Q: What does r2SCAN meta-GGA give for Ni3RuAl4 (Im-3m)?
A: The electronic DOS in a window of about ±0.4 eV centered on the Fermi energy is 0.426 states/eV per atom, the G_VRH is 87.02 GPa, the Hill Young's modulus E_H is 226.3 GPa, the highest Γ-point phonon frequency of the simulation cell is 403.9 cm-1, the mixing energy relative to RuAl and NiAl in the Pm-3m structure is -24.02 meV atom⁻¹ and the VRH Poisson's ratio is 0.300.